Calculated properties

1. Al₂F₆MoNa [Fm-3m, no. 225]: HISS (remark: doubtful) hole effective mass (harmonic mean over directions) 7.739 mₑ
2. AsB₆N₅ [P31m, no. 157]: r2SCAN hole effective mass (harmonic mean over directions) 0.628 mₑ, highest zone-center phonon frequency of the computed cell 1045 cm^-1, ΔH_mix relative to BN (P63mc) and BAs (P63mc) 451.7 meV per atom
3. BaSrAsSbO6 [Cm]: HSE06 (remark: doubtful) hole effective mass (harmonic mean over directions) 0.790 mₑ
4. AuLi₃Se₂ [R-3c, no. 167]: r2SCAN hole effective mass (harmonic mean over directions) 0.652 mₑ
5. ordered Mg₀.₅Cd₀.₂₅Zn₀.₂₅O [R3m, no. 160]: r2SCAN hole effective mass (harmonic mean over directions) 1.171 mₑ
6. ordered In₁.₅Ga₀.₅Te₅ [Cm, no. 8]: r2SCAN+D3(BJ) hole effective mass (harmonic mean over directions) 0.426 mₑ, highest zone-center phonon frequency of the computed cell 235.1 cm^-1, ΔH_mix relative to In₂Te₅ (Cc) and Ga₂Te₅ (Cc) 3.230 meV per atom
7. Br₂CaPbTe [P2/m, no. 10]: LDA hole effective mass (harmonic mean over directions) 0.750 mₑ
8. CsRbTeF6 [P3]: r2SCAN (remark: doubtful) hole effective mass (harmonic mean over directions) 7.014 mₑ
9. AlAsPY [R3m, no. 160]: PBEsol hole effective mass (harmonic mean over directions) 0.335 mₑ
10. CsMnO₄Rb₂ [I-4, no. 82]: PBEsol (remark: doubtful) hole effective mass (harmonic mean over directions) 5.402 mₑ
11. PbHg2MgTe4 [I-4]: LDA hole effective mass (harmonic mean over directions) 0.707 mₑ, G_Hill 4.60 GPa, Hill-averaged Young's modulus 13.34 GPa, elastic tensor component C11 54.20 GPa, elastic tensor component C12 41.65 GPa
12. AlBr₄I₂MgTl [C2, no. 5]: TASK (remark: doubtful) hole effective mass (harmonic mean over directions) 2.120 mₑ